With r²SCAN + SOC, we obtain for stannite Ag2CdGeSe4 (I-42m, No. 121) (remark: The undoped crystal's own electrons and holes change the coefficient by 10 μV/K or more up to 10¹⁹ per cm³ at 600 K and up to 10²⁰ at 900 K, and the second set's often at heavier doping and lower temperature too. Those values, of which some even have their sign reversed, hang on the gap, and on giving electrons and holes the same relaxation time. r2SCAN usually makes a gap too narrow. HSE06 gives these bands a gap of 0.81 eV) a thermoelectric power of the undoped crystal at room temperature of -366 μV/K, a thermoelectric power of the undoped crystal at 600 K of -181 μV/K and a thermoelectric power of the undoped crystal at 900 K of -124 μV/K.
Calculations on La2BiN (P4/nmm, No. 129) with r²SCAN + SOC (remark: The undoped crystal's own electrons and holes change the coefficient by 10 μV/K or more up to 10²⁰ per cm³ at 300 K, up to 10²⁰ at 600 K and up to 10²¹ at 900 K, and the second set's often at heavier doping and lower temperature too. Those values, of which some even have their sign reversed, hang on the overlap, and on giving electrons and holes the same relaxation time. r2SCAN can close a real gap. HSE06 gives these bands no gap) yield a thermoelectric power of the undoped crystal at room temperature of -14 μV/K, a thermoelectric power of the undoped crystal at 600 K of -7 μV/K and a thermoelectric power of the undoped crystal at 900 K of 1 μV/K.
Calculations on YSb3S6 (P21/m, No. 11) with HSE06 + SOC yield a thermoelectric power of the undoped crystal at 900 K of -294 μV/K.
With HSE06 + SOC, we obtain for BiSbTe3 (P21/m, No. 11) a thermoelectric power of the undoped crystal along its least conducting principal axis at room temperature of -64 μV/K, a thermoelectric power of the undoped crystal along its least conducting principal axis at 600 K of 12 μV/K and a thermoelectric power of the undoped crystal along its least conducting principal axis at 900 K of 64 μV/K.
With r²SCAN + SOC, we obtain for Cu4In3AlSe8 (P1, No. 1) (remark: The undoped crystal's own electrons and holes change the coefficient by 10 μV/K or more up to 10¹⁹ per cm³ at 600 K and up to 10²⁰ at 900 K, and the second set's often at heavier doping and lower temperature too. Those values, of which some even have their sign reversed, hang on the gap, and on giving electrons and holes the same relaxation time. r2SCAN usually makes a gap too narrow. HSE06 gives these bands a gap of 1.01 eV) an intrinsic Seebeck coefficient along the direction of highest electrical conductivity at room temperature of -408 μV/K, an intrinsic Seebeck coefficient along the direction of highest electrical conductivity at 600 K of -202 μV/K, an intrinsic Seebeck coefficient along the direction of highest electrical conductivity at 900 K of -142 μV/K, a thermopower S at room temperature (undoped, direction of second-highest electrical conductivity) of -428 μV/K, a thermopower S at 600 K (undoped, direction of second-highest electrical conductivity) of -211 μV/K and a thermopower S at 900 K (undoped, direction of second-highest electrical conductivity) of -152 μV/K.
Calculations on BaAuScSe3 (P21/m) with HSE06 + SOC yield an intrinsic Seebeck coefficient along the direction of highest electrical conductivity at 600 K of 148 μV/K, an intrinsic Seebeck coefficient along the direction of highest electrical conductivity at 900 K of 83 μV/K, a thermopower S at 600 K (undoped, direction of second-highest electrical conductivity) of -566 μV/K, a thermopower S at 900 K (undoped, direction of second-highest electrical conductivity) of -450 μV/K, a thermoelectric power of the undoped crystal along its least conducting principal axis at 600 K of 553 μV/K and a thermoelectric power of the undoped crystal along its least conducting principal axis at 900 K of 344 μV/K.
With r²SCAN + SOC, we obtain for protactinium(V) oxybromide (C2/m, No. 12) an intrinsic Seebeck coefficient along the direction of highest electrical conductivity at 900 K of 730 μV/K, a thermopower S at 900 K (undoped, direction of second-highest electrical conductivity) of 1064 μV/K and a thermoelectric power of the undoped crystal along its least conducting principal axis at 900 K of 1151 μV/K.
With r²SCAN + SOC, we obtain for Nb2NiSe2S4 (C2/m, No. 12) (remark: The undoped crystal's own electrons and holes change the coefficient by 10 μV/K or more up to 10²¹ per cm³ at 300 K, up to 10²¹ at 600 K and up to 10²¹ at 900 K, and the second set's often at heavier doping and lower temperature too. Those values, of which some even have their sign reversed, hang on the overlap, and on giving electrons and holes the same relaxation time. r2SCAN can close a real gap. HSE06 gives these bands no gap) a thermoelectric power of the undoped crystal at room temperature of -5 μV/K, a thermoelectric power of the undoped crystal at 600 K of -13 μV/K and a thermoelectric power of the undoped crystal at 900 K of -17 μV/K.
With r²SCAN + SOC, we obtain for LaBiO4 (I41/a, No. 88) an intrinsic Seebeck coefficient along the a axis at 900 K of -838 μV/K and an intrinsic c-axis thermopower at 900 K of -739 μV/K.
With HSE06 + SOC, we obtain for β-SnSe (Cmcm) an intrinsic c-axis thermopower at room temperature of 756 μV/K, an intrinsic c-axis thermopower at 600 K of 470 μV/K and an intrinsic c-axis thermopower at 900 K of 360 μV/K.
Calculations on PtGeSe3 (C2/m, No. 12) with r²SCAN + SOC (remark: The undoped crystal's own electrons and holes change the coefficient by 10 μV/K or more up to 10¹⁸ per cm³ at 900 K, and the second set's often at heavier doping and lower temperature too. Those values hang on the gap, and on giving electrons and holes the same relaxation time. r2SCAN usually makes a gap too narrow. HSE06 gives these bands a gap of 1.34 eV) yield an intrinsic Seebeck coefficient along the direction of highest electrical conductivity at 600 K of -223 μV/K, an intrinsic Seebeck coefficient along the direction of highest electrical conductivity at 900 K of -146 μV/K, a thermopower S at 600 K (undoped, direction of second-highest electrical conductivity) of -498 μV/K, a thermopower S at 900 K (undoped, direction of second-highest electrical conductivity) of -351 μV/K, a thermoelectric power of the undoped crystal along its least conducting principal axis at 600 K of -187 μV/K and a thermoelectric power of the undoped crystal along its least conducting principal axis at 900 K of -231 μV/K.
With HSE06 + SOC, we obtain for SrZnSbF (P4/nmm) an intrinsic Seebeck coefficient along the a axis at room temperature of -203 μV/K, an intrinsic Seebeck coefficient along the a axis at 600 K of -130 μV/K, an intrinsic Seebeck coefficient along the a axis at 900 K of -84 μV/K, an intrinsic c-axis thermopower at room temperature of -659 μV/K, an intrinsic c-axis thermopower at 600 K of -355 μV/K and an intrinsic c-axis thermopower at 900 K of -237 μV/K.
Calculations on NbSe2Cl2 (P-1) with r²SCAN + SOC (remark: The undoped crystal's own electrons and holes change the coefficient by 10 μV/K or more up to 10¹⁸ per cm³ at 900 K, and the second set's often at heavier doping and lower temperature too. Those values hang on the gap, and on giving electrons and holes the same relaxation time. r2SCAN usually makes a gap too narrow. HSE06 gives these bands a gap of 1.87 eV) yield an intrinsic Seebeck coefficient along the direction of highest electrical conductivity at 600 K of -1035 μV/K, an intrinsic Seebeck coefficient along the direction of highest electrical conductivity at 900 K of -738 μV/K, a thermopower S at 600 K (undoped, direction of second-highest electrical conductivity) of 695 μV/K, a thermopower S at 900 K (undoped, direction of second-highest electrical conductivity) of 440 μV/K, a thermoelectric power of the undoped crystal along its least conducting principal axis at 600 K of 368 μV/K and a thermoelectric power of the undoped crystal along its least conducting principal axis at 900 K of 297 μV/K.
With r²SCAN + SOC, we obtain for AgCuIn2Se4 (I-4, No. 82) (remark: The undoped crystal's own electrons and holes change the coefficient by 10 μV/K or more up to 10¹⁸ per cm³ at 300 K, up to 10¹⁹ at 600 K and up to 10²⁰ at 900 K, and the second set's often at heavier doping and lower temperature too. Those values, of which some even have their sign reversed, hang on the gap, and on giving electrons and holes the same relaxation time. r2SCAN usually makes a gap too narrow. HSE06 gives these bands a gap of 0.77 eV) an intrinsic Seebeck coefficient along the a axis at room temperature of -170 μV/K, an intrinsic Seebeck coefficient along the a axis at 600 K of -108 μV/K, an intrinsic Seebeck coefficient along the a axis at 900 K of -88 μV/K, an intrinsic c-axis thermopower at room temperature of -161 μV/K, an intrinsic c-axis thermopower at 600 K of -101 μV/K and an intrinsic c-axis thermopower at 900 K of -81 μV/K.
Calculations on HfTi2Ni2Pd2As4 (Pm, No. 6) with r²SCAN + SOC (remark: The undoped crystal's own electrons and holes change the coefficient by 10 μV/K or more up to 10²⁰ per cm³ at 300 K, up to 10²¹ at 600 K and up to 10²¹ at 900 K, and the second set's often at heavier doping and lower temperature too. Those values, of which some even have their sign reversed, hang on the overlap, and on giving electrons and holes the same relaxation time. r2SCAN can close a real gap. HSE06 gives these bands no gap) yield a thermoelectric power of the undoped crystal along its least conducting principal axis at room temperature of -19 μV/K, a thermoelectric power of the undoped crystal along its least conducting principal axis at 600 K of -56 μV/K and a thermoelectric power of the undoped crystal along its least conducting principal axis at 900 K of -79 μV/K.
With r²SCAN + SOC, we obtain for Cu2HgSnTe3S (Cm, No. 8) (remark: The undoped crystal's own electrons and holes change the coefficient by 10 μV/K or more up to 10²⁰ per cm³ at 300 K, up to 10²⁰ at 600 K and up to 10²⁰ at 900 K, and the second set's often at heavier doping and lower temperature too. Those values, of which some even have their sign reversed, hang on the overlap, and on giving electrons and holes the same relaxation time. r2SCAN can close a real gap. HSE06 gives these bands a gap of 0.25 eV) a thermoelectric power of the undoped crystal along its least conducting principal axis at room temperature of -1 μV/K, a thermoelectric power of the undoped crystal along its least conducting principal axis at 600 K of -15 μV/K and a thermoelectric power of the undoped crystal along its least conducting principal axis at 900 K of -25 μV/K.
With HSE06 + SOC, we obtain for CdInPSe (R3m, No. 160) an intrinsic Seebeck coefficient along the a axis at 900 K of -496 μV/K and an intrinsic c-axis thermopower at 900 K of -535 μV/K.
With HSE06 + SOC, we obtain for Cu2MgGeSe4 (I-42m) an intrinsic Seebeck coefficient along the a axis at 600 K of -587 μV/K, an intrinsic Seebeck coefficient along the a axis at 900 K of -348 μV/K, an intrinsic c-axis thermopower at 600 K of -657 μV/K and an intrinsic c-axis thermopower at 900 K of -390 μV/K.
With HSE06 + SOC, we obtain for Sc2Se3 (R-3) a thermoelectric power of the undoped crystal at 900 K of 386 μV/K.
Calculations on SrCd2As2 (P-3m1, No. 164) with r²SCAN + SOC (remark: The undoped crystal's own electrons and holes change the coefficient by 10 μV/K or more up to 10¹⁸ per cm³ at 900 K, and the second set's often at heavier doping and lower temperature too. Those values hang on the gap, and on giving electrons and holes the same relaxation time. r2SCAN usually makes a gap too narrow. HSE06 gives these bands a gap of 0.84 eV) yield a thermoelectric power of the undoped crystal at 600 K of -385 μV/K and a thermoelectric power of the undoped crystal at 900 K of -267 μV/K.
Calculations on 2-MnP4 (P-1) with r²SCAN + SOC (remark: The undoped crystal's own electrons and holes change the coefficient by 10 μV/K or more up to 10¹⁸ per cm³ at 600 K and up to 10²⁰ at 900 K, and the second set's often at heavier doping and lower temperature too. Those values, of which some even have their sign reversed, hang on the gap, and on giving electrons and holes the same relaxation time. r2SCAN usually makes a gap too narrow. HSE06 gives these bands a gap of 1.52 eV) yield an intrinsic Seebeck coefficient along the direction of highest electrical conductivity at room temperature of -149 μV/K, an intrinsic Seebeck coefficient along the direction of highest electrical conductivity at 600 K of -173 μV/K, an intrinsic Seebeck coefficient along the direction of highest electrical conductivity at 900 K of -160 μV/K, a thermopower S at room temperature (undoped, direction of second-highest electrical conductivity) of -412 μV/K, a thermopower S at 600 K (undoped, direction of second-highest electrical conductivity) of -269 μV/K and a thermopower S at 900 K (undoped, direction of second-highest electrical conductivity) of -145 μV/K.
Calculations on LaYO2Te (I4mm, No. 107) with r²SCAN + SOC yield a thermoelectric power of the undoped crystal at 900 K of 771 μV/K.
Calculations on Al2GeO (I-42d, No. 122) with r²SCAN + SOC (remark: The undoped crystal's own electrons and holes change the coefficient by 10 μV/K or more up to 10²⁰ per cm³ at 300 K, up to 10²¹ at 600 K and up to 10²¹ at 900 K, and the second set's often at heavier doping and lower temperature too. Those values hang on the overlap, and on giving electrons and holes the same relaxation time. r2SCAN can close a real gap. HSE06 gives these bands no gap) yield a thermoelectric power of the undoped crystal at room temperature of 11 μV/K, a thermoelectric power of the undoped crystal at 600 K of 16 μV/K and a thermoelectric power of the undoped crystal at 900 K of 18 μV/K.
Calculations on Ag2GeTeO6 (R3, No. 146) with r²SCAN + SOC (remark: The undoped crystal's own electrons and holes change the coefficient by 10 μV/K or more up to 10¹⁸ per cm³ at 600 K and up to 10¹⁹ at 900 K, and the second set's often at heavier doping and lower temperature too. Those values, of which some even have their sign reversed, hang on the gap, and on giving electrons and holes the same relaxation time. r2SCAN usually makes a gap too narrow. HSE06 gives these bands a gap of 1.97 eV) yield a thermoelectric power of the undoped crystal at 600 K of -489 μV/K and a thermoelectric power of the undoped crystal at 900 K of -337 μV/K.
Calculations on rock-salt yttrium monobismuthide with r²SCAN + SOC (remark: The undoped crystal's own electrons and holes change the coefficient by 10 μV/K or more up to 10²¹ per cm³ at 300 K, up to 10²¹ at 600 K and up to 10²¹ at 900 K, and the second set's often at heavier doping and lower temperature too. Those values, of which some even have their sign reversed, hang on the overlap, and on giving electrons and holes the same relaxation time. r2SCAN can close a real gap. HSE06 gives these bands no gap) yield a thermoelectric power of the undoped crystal at room temperature of -7 μV/K, a thermoelectric power of the undoped crystal at 600 K of -13 μV/K and a thermoelectric power of the undoped crystal at 900 K of -19 μV/K.
Calculations on Sc2Rh5SiB2 (P4/mbm, No. 127) with HSE06 + SOC yield an intrinsic Seebeck coefficient along the a axis at room temperature of -7 μV/K, an intrinsic Seebeck coefficient along the a axis at 600 K of -18 μV/K, an intrinsic Seebeck coefficient along the a axis at 900 K of -27 μV/K, an intrinsic c-axis thermopower at room temperature of -10 μV/K, an intrinsic c-axis thermopower at 600 K of -18 μV/K and an intrinsic c-axis thermopower at 900 K of -25 μV/K.
With r²SCAN + SOC, we obtain for As2TeSe2 (R3m, No. 160) (remark: The undoped crystal's own electrons and holes change the coefficient by 10 μV/K or more up to 10¹⁸ per cm³ at 600 K and up to 10¹⁹ at 900 K, and the second set's often at heavier doping and lower temperature too. Those values, of which some even have their sign reversed, hang on the gap, and on giving electrons and holes the same relaxation time. r2SCAN usually makes a gap too narrow. HSE06 gives these bands a gap of 0.69 eV) an intrinsic Seebeck coefficient along the a axis at room temperature of -288 μV/K, an intrinsic Seebeck coefficient along the a axis at 600 K of -172 μV/K, an intrinsic Seebeck coefficient along the a axis at 900 K of -124 μV/K, an intrinsic c-axis thermopower at room temperature of 523 μV/K, an intrinsic c-axis thermopower at 600 K of 270 μV/K and an intrinsic c-axis thermopower at 900 K of 142 μV/K.
Calculations on InGaS2 (I4/mcm, No. 140) with HSE06 + SOC yield an intrinsic Seebeck coefficient along the a axis at room temperature of 104 μV/K, an intrinsic Seebeck coefficient along the a axis at 600 K of 98 μV/K, an intrinsic Seebeck coefficient along the a axis at 900 K of 92 μV/K, an intrinsic c-axis thermopower at room temperature of -106 μV/K, an intrinsic c-axis thermopower at 600 K of -65 μV/K and an intrinsic c-axis thermopower at 900 K of -54 μV/K.
With r²SCAN + SOC, we obtain for In4AsP3 (P-43m) (remark: The undoped crystal's own electrons and holes change the coefficient by 10 μV/K or more up to 10¹⁸ per cm³ at 900 K, and the second set's often at heavier doping and lower temperature too. Those values hang on the gap, and on giving electrons and holes the same relaxation time. r2SCAN usually makes a gap too narrow. HSE06 gives these bands a gap of 1.10 eV) a thermoelectric power of the undoped crystal at 600 K of -476 μV/K and a thermoelectric power of the undoped crystal at 900 K of -293 μV/K.
Calculations on yttrium mononitride (P63/mmc, No. 194) with r²SCAN + SOC yield an intrinsic Seebeck coefficient along the a axis at 600 K of -358 μV/K, an intrinsic Seebeck coefficient along the a axis at 900 K of -269 μV/K, an intrinsic c-axis thermopower at 600 K of 110 μV/K and an intrinsic c-axis thermopower at 900 K of 70 μV/K.
With HSE06 + SOC, we obtain for Na6WP4 (P63mc, No. 186) an intrinsic Seebeck coefficient along the a axis at 900 K of -138 μV/K and an intrinsic c-axis thermopower at 900 K of -22 μV/K.
Calculations on Cu2CdSnTe3S (Cm, No. 8) with HSE06 + SOC yield a thermoelectric power of the undoped crystal along its least conducting principal axis at room temperature of -683 μV/K, a thermoelectric power of the undoped crystal along its least conducting principal axis at 600 K of -366 μV/K and a thermoelectric power of the undoped crystal along its least conducting principal axis at 900 K of -242 μV/K.